DFT results

PBEsol predicts that the (11-20) surface of Ni3Cu [R-3m] (3.7 Å film) has a surface energy of 2.52 J/m².

HSE06 gives the (0001) TaRh3 surface [P63/mmc] (6.6 Å thick film) (remark: doubtful: it includes the strain energy of another functional's geometry) a surface energy of 2.74 J/m².

PBEsol gives the (010) Ba3Ag2Sn2 surface [C2/m] (9.9 Å thick film) a surface energy of 0.63 J/m².

GAM gives the (0001) surface of Rh3Ga2Al2 [R-3m] (6.7 Å film) (remark: doubtful: it includes the strain energy of another functional's geometry) a surface energy of 0.95 J/m².